First-principles data

Q: What does HSE06 give for a sheet of PdNb2S6 (remark: doubtful: this k-mesh is coarse for a metal)?
A: The work function φ is 5.76 eV.

Task: estimate the r2SCAN result for orthorhombic WNbSiGe (Pmm2).
Answer: atomic volume 15.9 Å³ per atom